DFT results

Q: What does r2SCAN give for Al2BiSe (space group R-3m)?
A: The volume is 22.9 Å³/atom.

Task: estimate the HISS result for HfZrTa2V4Ge4 (space group I4mm, tetragonal).
Answer: volume 15.6 Å³/atom